Computed values

* In8PAs6Sb (Cm, monoclinic), neutral indium-on-arsenic antisite (site 3 of 6), 32-site supercell, all Δμ = 0 relative to the elemental phases: r2SCAN (remark: doubtful) formation energy 2.0 eV
* LaRh6Se8 (R-3), neutral Se-on-Rh antisite, 30-atom cell, from the pure elements: r2SCAN formation energy 1.7 eV
* Li2CaGe (Fm-3m, cubic), neutral lithium interstitial, 64-site supercell, all Δμ = 0 relative to the elemental phases: r2SCAN formation energy 2.7 eV
* SnPt3S2Se6, neutral selenium vacancy (site 6 of 6) in a sheet, 36-site supercell, all Δμ = 0 relative to the elemental phases: HSE06 formation energy 2.2 eV
* ZrSn4S4Se6 (P3m1, trigonal), neutral sulfur vacancy (site 3 of 4), 45-site supercell, all Δμ = 0 relative to the elemental phases: PET-OMat-S+D3(BJ) (machine-learned potential) formation energy 1.5 eV
* Y2IrNiB2N2 (P-4m2, tetragonal), neutral yttrium interstitial, 32-site supercell, all Δμ = 0 relative to the elemental phases: LDA (remark: doubtful: it includes the strain energy of another functional's geometry) formation energy 6.8 eV
* Ti3Ta2NbRu6 (I4/mmm), neutral Nb-on-Ta antisite, 24-atom cell, from the pure elements: HSE06 (remark: doubtful: it includes the strain energy of another functional's geometry) formation energy 0.3 eV
* Ga3PAs2 (C222, orthorhombic), neutral phosphorus vacancy, 24-site supercell, all Δμ = 0 relative to the elemental phases: PBEsol formation energy 3.2 eV
* InGa3Sb4 (Pmm2), neutral In-on-Ga antisite (site 1 of 2), 32-atom cell, from the pure elements: MACE-MPA-0 (machine-learned potential) formation energy 0.1 eV
* Pd2AgCuIn (R3m, rhombohedral), neutral silver-on-indium antisite, 35-site supercell, all Δμ = 0 relative to the elemental phases: HSE06 (remark: doubtful: it includes the strain energy of another functional's geometry) formation energy -0.2 eV
* ordered In0.8Al0.2N (Cm, monoclinic), neutral nitrogen vacancy (site 4 of 5), 30-site supercell, all Δμ = 0 relative to the elemental phases: r2SCAN formation energy 1.8 eV
* Sc8Se3S4 (C2/m, monoclinic), neutral scandium vacancy (next to 3 S and 2 Se), 30-site supercell, all Δμ = 0 relative to the elemental phases: PET-OMAD-S (machine-learned potential) formation energy 1.6 eV